r2SCAN+rVV10//rev-vdW-DF2 predicts that C₂H₅* → C₂H₄* + H* on Mo(111) (remark: not checked against measurements) has a reaction energy relative to isolated adsorbed species, without coadsorbate interactions of -0.41 eV.
r2SCAN gives a Ga atom (bonded to 5 O; 3.83 Å from the defect) at an O vacancy (charge +2; the missing O was bonded to 1 Ga and 2 Zn; nearest metals Zn at 2.6 Å, Zn at 2.8 Å, Zn at 2.9 Å, Ga at 2.9 Å and Ga at 3.5 Å) in amorphous InGaZnO₄ (remark: not checked against measurements; a learned potential made the glass; without the cell's charged background, about 0.2 eV higher per unit of positive charge; with the core hole its sign may differ) a ΔEB(Ga 1s, initial state) with respect to the pristine-film Ga average of 0.28 eV and an initial-state gallium 1s core-electron binding energy minus that of the same atom without the defect of 0.15 eV.